Simulation summary

crystal	symmetry	method	result
SrGeN<sub>2</sub>	I-42d, no. 122	r2SCAN	electron mass (in the ab plane) 0.32 m_e; electron mass (along c) 0.29 m_e
Tl2Ra2Cu2HgO8	I4mm	r2SCAN+U	net moment 0.00 μB per atom
Y4Ir4Ga	C2/m	r2SCAN	states at Fermi level with spin-orbit coupling 0.49 per eV per atom
Ta6NbFe5	Immm	r2SCAN	net moment 0.37 μB per atom